compound, functional, remark, adsorption energy from the free atom (negative if bound) [eV]
single Ni atom adsorbed on Ru(0001) with a monolayer of H in the fcc hollow sites, RPBE, the same calculation in r2SCAN+rVV10 missed its lab check on metal adatoms, -2.833
"isolated Ru(ads) on biaxially strained Cu(111) (ε = −1.5%, compressive)", r²SCAN+rVV10, this method missed its lab check on metal adatoms, -3.436